Calculated properties

| Crystal | Case | Theory | Remark | EB(Cl 2p3/2) (adsorbate-free surface E_vac = 0, calibrated to one experimental line) [eV] |
|---|---|---|---|---|
| clean (10-10) surface of GaN | Cl atom (bonded to Ga of the surface) of reacted Cl2 (split into Cl (on N) and Cl (on Ga)), coverage 1.01 per nm² | HSE06 ΔSCF on r2SCAN+rVV10 geometries | its lab check passed, but had no case like this; other products may be lower | 203.35 |